formula	space group	case	theory	remark	result
4H-ZnS	#186	neutral V_Zn defect (site 1 of 2), supercell size: 32 atoms, chemical potential limit: Zn-rich	GGA-PBE	-	ΔE_f 4.02 eV
hexagonal Li3P	#194	(10-10) slab, film thickness 7.3 Å	HSE06 hybrid DFT	-	valence band maximum below the vacuum level 4.04 eV
hexagonal Al2CuAgO4	#187	(11-20) slab, film thickness 7.3 Å	SevenNet-l3i5 (machine-learned potential)	-	specific surface energy 1.14 J/m^2
cubic ordered Ba0.75Sr0.25O	#221	-	GGA-PBE	-	volume 20.9 A^3/atom
orthorhombic CuSrBaO3	#59	(100) slab, film thickness 3.7 Å	GGA-PBE	-	average nearest-neighbor distance 2.119 Å; separation of the film's two opposite outermost atomic planes 2.821 Å; smallest interatomic separation 1.937 Å
monoclinic In6As5Sb	#6	Si_As defect (site 4 of 5), substitution level 1/10	r2SCAN meta-GGA	-	cell length a 7.556 Å; unit cell dimension b 4.355 Å; c-axis lattice parameter 10.74 Å; avg. dopant–NN distance (4 neighbors) 2.577 Å; relative change in mean atomic volume -0.508 %
TiIrSi2	Pmc21	-	GGA-PBE	doubtful: it includes the strain energy of another functional's geometry	heat of formation -0.51 eV atom⁻¹
rhombohedral NiCoGeSi3	#160	(11-20) slab, film thickness 3.9 Å	GGA-PBE	-	calculated VBM–CBM gap 0.00 eV
rhombohedral GaCuPCl	#160	(11-20) slab, film thickness 7.7 Å	r2SCAN meta-GGA	-	calculated VBM–CBM gap 2.06 eV
trigonal ordered In0.75Ga0.25Se0.75S0.25	#156	Sb_S defect, (0001) biaxial strain ε_∥ = -3% (ordered-cell indexing), 1 of 4 sublattice sites	PBE+D3(BJ)	-	substitution energy 2.46 eV
La	-	thin film exposing the (10-10) face, thickness: approx. 10 Å	r²SCAN+rVV10	-	electron work function 3.17 eV
monoclinic ScYO3	#11	(010) slab, film thickness 3.7 Å	HSE06 hybrid DFT	-	electron affinity χ 1.44 eV
orthorhombic SiO2	#46	neutral V_Si defect, supercell size: 48 atoms	optB88-vdW	doubtful	net spin magnetic moment per cell 0.000 μB; maximum local spin moment 0.767 μB
B20 RhGe	#198	As_Ge defect, substitution level 1/16	r2SCAN meta-GGA	-	electronic density of states near the Fermi level (within about 0.4 eV) 0.253 states/eV per atom
KRb3Ni2O4	Amm2	-	r2SCAN meta-GGA	-	maximum local spin moment 1.280 μB
CdI2-type FeCl2	-	2D sheet, 3 ML	DFT-LDA	-	electron work function 5.35 eV